Simulation summary

- O vacancy with added H and Cl near the interface of Si4O5N2 on Si(001), distance from interface 1 into the amorphous Si₄O₅N₂: 0.3 Å: HISS (remark: one site in one model; one charge is only metastable; the same calculation in HSE06 missed its lab check) energy of the +2/+1 charge transition level above the valence-band maximum of silicon -0.29 eV